crystal; space group; system; theory; result
In2Al5P3As4; R3m; on the lattice of In2Ga5P3As4; HSE06; computed Eg (direct) 2.299 eV
Hf4SiC2S; P-6m2; -; BEEF-vdW; electronic DOS in a window of about ±0.2 eV centered on the Fermi energy 0.346 states/eV per atom